First-principles data

At the DD-RSH-CAM level, a silicon substitutional on gallium in zinc blende gallium monoarsenide (F-43m) shows a distance from the Si atom to its nearest neighbour, As (charge +1) of 2.39 Å and a displacement of the Si atom from the lattice site (charge +1) of 0.00 Å.
At the DD-RSH-CAM level, a silicon substitutional on tellurium in alpha-diarsenic tritelluride (C2/m) (Wyckoff letter i, multiplicity 4, bonded to 3 As, mean bond length 2.82 Å) shows a distance from the Si atom to its nearest neighbour, As (charge 0) of 2.43 Å, a displacement of the Si atom from the lattice site (charge 0) of 0.93 Å, a distance from the Si atom to its nearest neighbour, As (charge -2) of 2.43 Å and a displacement of the Si atom from the lattice site (charge -2) of 0.20 Å.
At the hybrid DFT (HSE06) level, silicon in an interstitial position in ordered In0.75Al0.25As (P-43m) (ordered phase of the alloy) shows a distance from the Si atom to its nearest neighbour, As (charge +2) of 2.54 Å.